InBSb2 (P-4m2)
functional: r2SCAN+D4
near-Fermi-level density of states (DOS, window half-width ≈ 0.2 eV): 0.074 states/eV per atom

Ga$_5$PBi$_3$Sb (No. 160)
functional: HSE12s
computed band gap: 0.00 eV

Hg2STe (P-4m2), +2% biaxial strain in the (001) plane
functional: DFT (LDA)
strain energy: 3.041 meV atom⁻¹
mean biaxial stress (tension positive): 0.793 GPa

SrSnSe$_2$ (No. 166)
functional: DFT-r2SCAN
Debye temperature Θ$_D$ from the average sound velocity: 249.8 K

Al$_3$P$_2$As (No. 156), -0.75% uniaxial strain along [1-100]
functional: TASK
computed band gap: 2.16 eV

Ta$_3$ZrC$_4$ (No. 187)
functional: rVV10
V/N: 11.9 Å3/atom

Cd2HgZnSe2S2 (Pmm2)
functional: DFT-r2SCAN
ΔH$_f$: -0.67 eV atom⁻¹

PbZnS$_2$ (No. 166)
functional: DFT (LDA)
lowest Γ-point phonon frequency excluding acoustic modes (imaginary reported as negative): -37.69 cm-1

MgCdSi$_2$Sb$_2$P$_2$ (No. 5)
functional: r2SCAN+rVV10
computed band gap: 0.90 eV

Mg3ZnO4 (Cmmm), -1% biaxial strain in the (001) plane
functional: SCAN+rVV10
V/N: 9.1 Å3/atom

In$_3$Te$_4$ (No. 166), -0.5% biaxial strain in the (0001) plane
functional: HISS
near-Fermi-level density of states (DOS, window half-width ≈ 0.2 eV): 0.191 states/eV per atom

Ca$_4$H$_6$BrCl (No. 12), +0.75% biaxial strain in the (010) plane
functional: DFT-r2SCAN
lowest Γ-point phonon frequency excluding acoustic modes (imaginary reported as negative): 96.62 cm-1
average ε$_∞$: 4.248
zero-frequency electronic refractive index (directional average): 2.061

Sr$_3$Tl$_2$As$_4$ (No. 12)
functional: PET-OMAD-S (machine-learned potential)
remark: without LO-TO splitting
ω$_{max}$(Γ): 180 cm-1

Ca2Al2In (Immm), on the lattice of Ca2Zn2In
functional: DFT-r2SCAN
mean NN distance: 2.850 Å
avg. NN distance at the Al site (3 neighbors): 2.686 Å

ZrFe$_4$Au (No. 216)
functional: PBEsol+DMFT
long-time d-shell moment in the paramagnet (maximum over sites): 1.598 Bohr magnetons
highest instantaneous on-site magnetic moment of the d electrons: 2.280 Bohr magnetons
quasiparticle mass renormalization: 3.771

BaSr$_2$Mg (No. 123)
functional: BLYP
ΔH$_f$: -0.03 eV atom⁻¹